Calculated properties

sigma-5 (210)[001] symmetric tilt grain boundary in fcc Rh with Nb impurity (A = 0.81 nm² per solute) was studied in r2SCAN (remark: not checked against measurements; the host has moments that may be an artifact), where its solute segregation energy at the fracture surface, lowest-energy site of both surfaces, relative to a substitutional site in bulk Rh (negative means attraction to the surface) equals -0.30 eV.